DFT results

* titanium(IV) oxide [P4_2/mnm], rutile-type structure, in tension along [001], other stresses relaxed: r²SCAN (remark: past the first instability in r2SCAN) shortest Ti-O distance (among the unstrained crystal's neighbours, at the highest stress) 1.82 Å, longest Ti-O distance (among the unstrained crystal's neighbours, at the highest stress) 2.32 Å